Calculated properties

compound  symmetry  system  theory  remark  formation energy [eV]
LaZnSn  P63/mmc  neutral zinc vacancy (V_Zn), zinc-rich environment  DFT (r2SCAN)  -  1.1
Ir3S8  R-3  neutral iridium vacancy (V_Ir), iridium-rich environment  DFT (r2SCAN)  -  1.5
Sc3RuC4  Immm  neutral carbon vacancy (V_C), carbon-rich environment  DFT (r2SCAN)  -  1.7
LaPd2In  P63/mmc  neutral lanthanum vacancy (V_La), lanthanum-rich environment  DFT (r2SCAN)  -  4.0
Zr5C4  R-3m  neutral carbon vacancy (V_C), 6c site (0, 0, 0.3), under C-rich conditions  DFT (r2SCAN)  -  1.6
BaSc2Si3O10  P21/m  neutral silicon vacancy (V_Si), 4f position, fractional coordinates 0.3, 0.55, 0.71, Si-rich chemical potential  DFT (r2SCAN)  -  12.7
HfMn6Sn6  P6/mmm  neutral hafnium vacancy (V_Hf), hafnium-rich environment  DFT (r2SCAN)  -  1.7
NaBaTbBr6  P-31c  neutral Na vacancy, Na-rich  r2SCAN+rVV10  -  5.0
chopinite magnesium phosphate  -  neutral oxygen vacancy (V_O), 4e (0.44, 0.69, 0.82), O-rich environment  DFT (r2SCAN)  -  5.2
monoclinic copper niobate  P21/c  neutral oxygen vacancy (V_O), 4e (0.44, 0.08, 0.84), O-rich environment  DFT (r2SCAN)  -  3.7
Ba2Si  Pnma  neutral Si vacancy, Si-rich  DFT (r2SCAN)  -  1.6
pre-perovskite lead titanate  I4/m  neutral oxygen vacancy (V_O), 8h site at (0.21, 0.33, 0), O-rich conditions  DFT (r2SCAN)  -  4.7
CaMn(CO3)2  R-3  neutral Ca vacancy, Ca-rich  r2SCAN+U  -  8.7
BaYZn3GaO7  P63mc  neutral barium vacancy (V_Ba), barium-rich environment  DFT (r2SCAN)  Another defect let the crystal relax to a form that is 5 meV per atom lower, so the crystal is unstable at 0 K, and these numbers are for the undistorted form  8.0
Mg3CdTe4  P-43m  neutral Mg vacancy, Mg-rich  r2SCAN+rVV10  -  4.3
6H-perovskite Ba3ZnSb2O9  -  neutral antimony vacancy (V_Sb), antimony-rich environment  DFT (r2SCAN)  -  8.3
CaBe2Ge2-type YIr2Si2  -  neutral yttrium vacancy (V_Y), yttrium-rich environment  DFT (r2SCAN)  -  4.5
Heusler ScPd2Al  Fm-3m  neutral Sc vacancy, Sc-rich  DFT (r2SCAN)  -  1.9
TaFeGe  Pnma  neutral tantalum vacancy (V_Ta), tantalum-rich environment  DFT (r2SCAN)  -  1.8
danburite (CaSi2B2O8)  -  neutral calcium vacancy (V_Ca), calcium-rich environment  DFT (r2SCAN)  -  11.8
pyrochlore lutetium titanate  Fd-3m  neutral oxygen vacancy (V_O), Wyckoff site 48f, x = 0.42, y = 0.12, z = 0.12, O-rich chemical potential  DFT (r2SCAN)  -  5.2
Al2GeS  I-42d  neutral sulfur vacancy (V_S), sulfur-rich environment  DFT (r2SCAN)  -  4.3
rock-salt YSb  Fm-3m  neutral Sb vacancy, Sb-rich  r2SCAN+rVV10  -  3.6
L12 Ni3Pt  Pm-3m  neutral platinum vacancy (V_Pt), platinum-rich environment  DFT (r2SCAN)  -  2.0